Pd3Zn5 (P4/mmm) by r²SCAN -> net moment 0.00 μB/atom
Bi2CaMg (P4/nmm) by r²SCAN+rVV10 -> net moment 0.00 μB/atom